Computed values

Cr3Pt13 (Amm2), on the lattice of Cr3Ir13
functional: PBEsol
remark: doubtful
maximum site-projected spin moment: 2.095 Bohr magnetons

CaNiF5 (No. 71)
functional: r2SCAN
maximum site-projected spin moment: 0.791 Bohr magnetons

Zr2Mn6B (No. 225), parallel (FM) spin order
functional: PBEsol+SOC
maximum site-projected spin moment: 1.833 Bohr magnetons
maximum absolute local orbital moment: 0.025 Bohr magnetons

NiCl3 (R-3)
functional: SOGGA
maximum site-projected spin moment: 0.679 Bohr magnetons

Mn2CoMg (No. 216), same cell size and shape as Mn2CoAl
functional: HSE06
remark: doubtful
maximum site-projected spin moment: 3.845 Bohr magnetons

TiNiO3 (R3c)
functional: HSE12s
remark: not the ground state
maximum site-projected spin moment: 1.765 Bohr magnetons
measured: TiNiO3 (R-3): ordered moment = 2.3 μB (for Ni, neutron diffraction)

Mn2NiMoO6 (R3), at 4 GPa
functional: HSE06
remark: doubtful
maximum site-projected spin moment: 4.397 Bohr magnetons

K3MnCl5 (No. 140), AFM, alternating (101) planes
functional: MGGAC
maximum site-projected spin moment: 4.490 Bohr magnetons